crystal, case, theory, remark, result
In2O3 (amorphous), hydroxyl's O at interstitial H (charge +1), r²SCAN, such values missed their lab check; a learned potential made the glass; some sites aren't minima in HSE06; some sites include a lasting rearrangement of the glass, "unsigned ¹⁷O QCC (C_Q), avg. of 29 sites 5.22 MHz; minimum magnitude of the ¹⁷O quadrupolar coupling constant C_Q over 29 sites 2.82 MHz; upper end of the range of ¹⁷O C_Q magnitudes across 29 sites 6.54 MHz; standard deviation (1σ) of the magnitude of the ¹⁷O quadrupolar coupling constant C_Q over 29 sites 0.92 MHz; mean abs(C_Q) of ¹⁷O over 6 sites coordinated by 2 In 5.35 MHz; mean abs(C_Q) of ¹⁷O over 22 sites coordinated by 3 In 5.20 MHz"
"amorphous mixed oxide of indium, gallium and zinc in the atomic proportions 1:1:2", O atom (of those within 4 Å) whose 1s level changes most at an O vacancy (charge 0), HSE06 on r2SCAN geometries, such values missed their lab check; a learned potential made the glass; some sites may ionize in a larger cell; some sites aren't minima in HSE06; some sites include a lasting rearrangement of the glass, "unsigned ¹⁷O QCC (C_Q), avg. of 32 sites 3.30 MHz; minimum magnitude of the ¹⁷O quadrupolar coupling constant C_Q over 32 sites 0.90 MHz; upper end of the range of ¹⁷O C_Q magnitudes across 32 sites 5.91 MHz; standard deviation (1σ) of the magnitude of the ¹⁷O quadrupolar coupling constant C_Q over 32 sites 1.36 MHz; average absolute ¹⁷O quadrupole coupling constant C_Q for the 4 sites where O is bonded to 2 Ga and 1 Zn 5.16 MHz; average absolute ¹⁷O quadrupole coupling constant C_Q for the 3 sites where O is bonded to 1 Ga and 3 Zn 2.44 MHz"
amorphous indium-zinc oxide (5:1 In:Zn), hydroxyl's O at interstitial H (charge +1), HSE06 on r2SCAN geometries, such values missed their lab check; a learned potential made the glass; some sites include a lasting rearrangement of the glass, "unsigned ¹⁷O QCC (C_Q), avg. of 28 sites 4.96 MHz; minimum magnitude of the ¹⁷O quadrupolar coupling constant C_Q over 28 sites 2.82 MHz; upper end of the range of ¹⁷O C_Q magnitudes across 28 sites 6.73 MHz; standard deviation (1σ) of the magnitude of the ¹⁷O quadrupolar coupling constant C_Q over 28 sites 1.01 MHz; average absolute ¹⁷O quadrupole coupling constant C_Q for the 6 sites where O is bonded to 2 In and 1 Zn 5.00 MHz; mean abs(C_Q) of ¹⁷O over 17 sites coordinated by 3 In 4.85 MHz"
amorphous InGaZnO4 of low density (5.53 g/cm³), O atom (of those within 4 Å) whose 1s level changes most at an O vacancy holding one H (charge -1; with two electrons trapped on metals), r²SCAN, such values missed their lab check; a learned potential made the glass; some sites may ionize in a larger cell; some sites aren't minima in HSE06; some sites include a lasting rearrangement of the glass; most sites are probably less stable than at charge +1, "unsigned ¹⁷O QCC (C_Q), avg. of 29 sites 4.01 MHz; minimum magnitude of the ¹⁷O quadrupolar coupling constant C_Q over 29 sites 1.73 MHz; upper end of the range of ¹⁷O C_Q magnitudes across 29 sites 6.05 MHz; standard deviation (1σ) of the magnitude of the ¹⁷O quadrupolar coupling constant C_Q over 29 sites 1.41 MHz; average absolute ¹⁷O quadrupole coupling constant C_Q for the 3 sites where O is bonded to 2 In and 2 Zn 2.55 MHz"